Simulation summary

* Ga7Ta3 (C2/m): r2SCAN meta-GGA mean Bader charge (Ta) 0.68 e, mean Bader charge (Ga) -0.29 e
* AgAcCl4 (C2/m): r2SCAN+rVV10 mean Bader charge (Ag) 0.65 e, mean Bader charge (Ac) 2.28 e, mean Bader charge (Cl) -0.73 e
* Pt6Ba2AsP (R-3m): r2SCAN meta-GGA mean Bader charge (Ba) 1.37 e, mean Bader charge (Pt) -0.50 e, mean Bader charge (As) 0.12 e, mean Bader charge (P) 0.13 e
* Ni12La2P7 (P-6): r2SCAN meta-GGA mean Bader charge (La) 1.49 e, mean Bader charge (Ni) 0.12 e, mean Bader charge (P) -0.63 e
* BaCa2MnCl8 (P2/m): r2SCAN+U+rVV10 mean Bader charge (Ba) 1.62 e, mean Bader charge (Ca) 1.61 e, mean Bader charge (Mn) 1.48 e, mean Bader charge (Cl) -0.79 e
* Ag3Y2 (Fdd2): r2SCAN meta-GGA mean Bader charge (Y) 1.61 e, mean Bader charge (Ag) -1.07 e
* Pb2TlPd3Ca3 (Amm2): r2SCAN meta-GGA mean Bader charge (Ca) 1.38 e, mean Bader charge (Pd) -1.02 e, mean Bader charge (Tl) -0.40 e, mean Bader charge (Pb) -0.34 e
* TaNbGe (Pnma): r2SCAN meta-GGA mean Bader charge (Ta) 0.52 e, mean Bader charge (Nb) 0.83 e, mean Bader charge (Ge) -1.35 e
* YIr2Ga2 (I4/mmm): r2SCAN meta-GGA mean Bader charge (Y) 1.85 e, mean Bader charge (Ir) -1.12 e, mean Bader charge (Ga) 0.19 e
* Sn3Pd4MgBa2 (P-4m2): r2SCAN meta-GGA mean Bader charge (Ba) 1.27 e, mean Bader charge (Mg) 1.44 e, mean Bader charge (Pd) -1.04 e, mean Bader charge (Sn) 0.06 e
* ZnCdPt2Li4 (P-4m2): r2SCAN meta-GGA mean Bader charge (Li) 0.85 e, mean Bader charge (Pt) -1.68 e, mean Bader charge (Cd) -0.11 e, mean Bader charge (Zn) 0.06 e
* Al9Ir3Ba2 (Cmcm): r2SCAN meta-GGA mean Bader charge (Ba) 1.04 e, mean Bader charge (Ir) -4.36 e, mean Bader charge (Al) 1.22 e